First-principles data

CdHgS2 (Pmn21), (110) surface, 14.6 Å film | SevenNet-0 (machine-learned potential) | surface energy 0.22 J/m2